Computed values

| Crystal | Symmetry | Case | Method | Remark | Result |
|---|---|---|---|---|---|
| Rh2La3C2N3 | I4/mmm, #139 | - | DFT-HSE06 | - | electronic density of states near the Fermi level (within about 0.4 eV) 0.194 states/eV per atom |
| Mo5W4Zr (101) | P4/mmm, #123 | 9.3 Å slab | DFT-HSE06 | - | electronic density of states near the Fermi level (within about 0.2 eV) 0.684 states/eV per atom |
| Al3In3PSb5 | P3m1, #156 | neutral antimony-on-indium antisite defect (Sb_In) (next to 4 Sb), supercell of 36 atoms | DFT-PBEsol | doubtful | total magnetization of the cell 0.105 Bohr magnetons; maximum spin magnetic moment on a single atom 0.017 Bohr magnetons |
| ordered Hf1.5Zr0.5BiP | P3m1, #156 | - | SCAN | - | electronic density of states near the Fermi level (within about 0.4 eV) 0.303 states/eV per atom |
| NiCoY2O6 | R-3, #148 | - | DFT-r2SCAN | - | a 5.394 Å; cell parameter along the c axis 12.49 Å |
| ordered In0.6Ga0.4P0.4Sb0.6 (11-20) | R3m, #160 | 8.6 Å slab | HISS+SOC | - | valence band maximum below the vacuum level 5.3 eV |
| AlLa2Si (010) | Amm2, #38 | 9.0 Å slab | DFT-HSE06 | - | electron work function 3.1 eV |
| Ti5ZrC6 | P-3m1, #164 | carbon-site nitrogen (N_C) (site 1 of 3), 1 out of 24 | r2SCAN+rVV10 | - | electronic density of states near the Fermi level (within about 0.4 eV) 0.145 states/eV per atom |